Computed values

Co3FeLa4N4Sn4 (I-42m) was studied in HSE06 (remark: doubtful), where its total magnetic moment per atom equals 0.3 μ_B/atom.